Crystal  Space group  Functional  Result
YMgSn  P-62m  r2SCAN meta-GGA  electron occupation of the 4d subshell per yttrium atom 2.3; DOS-weighted average of E − E_F over occupied Y 4d states -2.06 eV; electron occupation of the 5s subshell per tin atom 1.5; DOS-weighted average of E − E_F over occupied Sn 5s states -8.10 eV; electron occupation of the 5p subshell per tin atom 3.7; DOS-weighted average of E − E_F over occupied Sn 5p states -2.71 eV
pyrochlore Y2Ge2O7  -  r2SCAN meta-GGA  electron occupation of the 2p subshell per oxygen atom 5.0; occupied O 2p band centre relative to the VBM -2.23 eV
NbTiCa2N4  P2/m  r2SCAN meta-GGA  electron occupation of the 3d subshell per titanium atom 2.2; DOS-weighted average of E − E_F over occupied Ti 3d states -4.05 eV; electron occupation of the 4d subshell per niobium atom 3.0; DOS-weighted average of E − E_F over occupied Nb 4d states -4.70 eV; electron occupation of the 2p subshell per nitrogen atom 4.4; DOS-weighted average of E − E_F over occupied N 2p states -4.05 eV
PtPd2Mg8  C2/m  r2SCAN meta-GGA  electron occupation of the 4d subshell per palladium atom 9.7; DOS-weighted average of E − E_F over occupied Pd 4d states -3.29 eV; electron occupation of the 5d subshell per platinum atom 9.5; DOS-weighted average of E − E_F over occupied Pt 5d states -3.37 eV
InTl2KF6  I4/m  r2SCAN meta-GGA  electron occupation of the 3p subshell per potassium atom 6.0; occupied K 3p band centre relative to the VBM -10.12 eV; electron occupation of the 6s subshell per thallium atom 1.8; occupied Tl 6s band centre relative to the VBM -1.93 eV; electron occupation of the 6p subshell per thallium atom 0.4; occupied Tl 6p band centre relative to the VBM -2.33 eV
orthoferrite EuFeO3  Pnma  r2SCAN+U  electron occupation of the 5d subshell per europium atom 1.2; occupied Eu 5d band centre relative to the VBM -3.19 eV; electron occupation of the 4f subshell per europium atom 6.2; occupied Eu 4f band centre relative to the VBM -1.18 eV; electron occupation of the 3d subshell per iron atom 5.7; occupied Fe 3d band centre relative to the VBM -5.51 eV
NpSbSe4  C2/m  r2SCAN+rVV10  electron occupation of the 4p subshell per selenium atom 4.3; DOS-weighted average of E − E_F over occupied Se 4p states -2.22 eV
In2PtY5  Pbam  r2SCAN meta-GGA  electron occupation of the 4d subshell per yttrium atom 2.0; DOS-weighted average of E − E_F over occupied Y 4d states -1.73 eV; electron occupation of the 5d subshell per platinum atom 8.9; DOS-weighted average of E − E_F over occupied Pt 5d states -3.79 eV; electron occupation of the 5s subshell per indium atom 1.2; DOS-weighted average of E − E_F over occupied In 5s states -5.65 eV
Sc4Sb2AsTe  P2/m  r2SCAN meta-GGA  electron occupation of the 5p subshell per tellurium atom 4.6; DOS-weighted average of E − E_F over occupied Te 5p states -4.36 eV
La2SrAs2  P4/mbm  r2SCAN+rVV10  electron occupation of the 5d subshell per lanthanum atom 2.1; electron occupation of the 4f subshell per lanthanum atom 0.2; DOS-weighted average of E − E_F over occupied La 4f states -1.73 eV; electron occupation of the 4s subshell per arsenic atom 1.6; DOS-weighted average of E − E_F over occupied As 4s states -10.44 eV; electron occupation of the 4p subshell per arsenic atom 4.0
C14H10F3NO  P-1  r2SCAN+rVV10  electron occupation of the 2p subshell per carbon atom 2.7; occupied C 2p band centre relative to the VBM -4.85 eV; electron occupation of the 1s subshell per hydrogen atom 0.7; occupied H 1s band centre relative to the VBM -5.83 eV; electron occupation of the 2p subshell per oxygen atom 4.7; occupied O 2p band centre relative to the VBM -3.12 eV
C5H6ClN3O3  P21/c  r2SCAN+rVV10  electron occupation of the 2p subshell per carbon atom 2.6; occupied C 2p band centre relative to the VBM -5.55 eV; electron occupation of the 1s subshell per hydrogen atom 0.6; occupied H 1s band centre relative to the VBM -7.09 eV; electron occupation of the 2p subshell per oxygen atom 4.5; occupied O 2p band centre relative to the VBM -3.27 eV
Li2Cr3PaN6  C2/m  r2SCAN meta-GGA  electron occupation of the 2p subshell per nitrogen atom 4.0; DOS-weighted average of E − E_F over occupied N 2p states -3.45 eV
SrSnAs2O8  P-3  r2SCAN meta-GGA  electron occupation of the 4p subshell per arsenic atom 1.2; occupied As 4p band centre relative to the VBM -4.57 eV; electron occupation of the 2p subshell per oxygen atom 5.0; occupied O 2p band centre relative to the VBM -2.33 eV
K2HgIn2I6  P-1  r2SCAN+rVV10  electron occupation of the 3p subshell per potassium atom 6.0; occupied K 3p band centre relative to the VBM -13.54 eV; electron occupation of the 5d subshell per mercury atom 9.9; occupied Hg 5d band centre relative to the VBM -6.40 eV; electron occupation of the 5s subshell per indium atom 1.4; occupied In 5s band centre relative to the VBM -4.66 eV
NbTiGe  P4/nmm  r2SCAN meta-GGA  electron occupation of the 4p subshell per germanium atom 3.0; DOS-weighted average of E − E_F over occupied Ge 4p states -3.47 eV
C9H15BN8  P-1  r2SCAN+rVV10  electron occupation of the 2p subshell per nitrogen atom 3.4; occupied N 2p band centre relative to the VBM -3.93 eV
P2Te3O11  P21/c  r2SCAN meta-GGA  electron occupation of the 2p subshell per oxygen atom 5.0; occupied O 2p band centre relative to the VBM -3.10 eV
Pd6AuH3  P1  r2SCAN meta-GGA  electron occupation of the 4d subshell per palladium atom 9.3; DOS-weighted average of E − E_F over occupied Pd 4d states -2.34 eV; electron occupation of the 5d subshell per gold atom 9.7; DOS-weighted average of E − E_F over occupied Au 5d states -3.76 eV; electron occupation of the 1s subshell per hydrogen atom 1.0; DOS-weighted average of E − E_F over occupied H 1s states -7.35 eV
InScTl2Br6  R-3  r2SCAN+rVV10  electron occupation of the 5p subshell per indium atom 0.9; electron occupation of the 4p subshell per bromine atom 5.4; occupied Br 4p band centre relative to the VBM -2.34 eV
In2ZnAg  Amm2  r2SCAN meta-GGA  electron occupation of the 4d subshell per silver atom 9.8; DOS-weighted average of E − E_F over occupied Ag 4d states -5.52 eV; electron occupation of the 3d subshell per zinc atom 10; DOS-weighted average of E − E_F over occupied Zn 3d states -7.82 eV; electron occupation of the 5s subshell per indium atom 1.5; DOS-weighted average of E − E_F over occupied In 5s states -5.07 eV
PuCdCsCl6  Imma  r2SCAN+U  electron occupation of the 5p subshell per cesium atom 6.0; occupied Cs 5p band centre relative to the VBM -8.19 eV; electron occupation of the 4d subshell per cadmium atom 10; occupied Cd 4d band centre relative to the VBM -7.83 eV; electron occupation of the 6d subshell per plutonium atom 1.7; electron occupation of the 5f subshell per plutonium atom 5.2
SnBi2K2S6  C2/m  r2SCAN+rVV10  electron occupation of the 3p subshell per potassium atom 6.0; occupied K 3p band centre relative to the VBM -13.43 eV; electron occupation of the 6s subshell per bismuth atom 2.0; occupied Bi 6s band centre relative to the VBM -9.70 eV; electron occupation of the 6p subshell per bismuth atom 2.2; electron occupation of the 5s subshell per tin atom 1.2
SmAuIn  P-62m  r2SCAN meta-GGA  electron occupation of the 5d subshell per samarium atom 2.2; DOS-weighted average of E − E_F over occupied Sm 5d states -2.45 eV; electron occupation of the 5d subshell per gold atom 9.5; DOS-weighted average of E − E_F over occupied Au 5d states -5.18 eV; electron occupation of the 5s subshell per indium atom 1.2; DOS-weighted average of E − E_F over occupied In 5s states -5.88 eV